Crystal	Space group	System	Theory	Seebeck coefficient at 600 K (doping 1e+18 per cm³) [μV/K]	Seebeck coefficient at 600 K (doping 1e+19 per cm³) [μV/K]	Seebeck coefficient at 600 K (doping 1e+20 per cm³) [μV/K]	Seebeck coefficient at 600 K (doping 1e+21 per cm³) [μV/K]
Al3O7P	R3m, rhombohedral	holes in the valence band	HSE06 + spin-orbit coupling	813	615	417	223